Simulation summary

Within PBEsol, the (110) MnFe4Ni5 surface [P4/m] (thickness t = 7.8 Å) is found to have a specific surface energy of 2.93 J m-2. Within r2SCAN, a neutral vacant Ca site in Ca2Zn2In [P4/mbm] (vs. pure elements, 30 atoms/cell) is found to have an E_form of 2.05 eV. Within HSE06+D3(BJ), Bi substituting for Te (site 1 of 4) in Zr2TaNbTe8 [P-3m1] (1 in 24) is found to have a near-Fermi-level density of states (DOS, window half-width ≈ 0.4 eV) of 0.397 states/eV per atom. Within rev-vdW-DF2, a Hf dopant on a Ti site in Ti2Rh4Ni2B [I4/mmm] (1 out of 8) is found to have a near-Fermi-level density of states (DOS, window half-width ≈ 0.4 eV) of 0.565 states/eV per atom.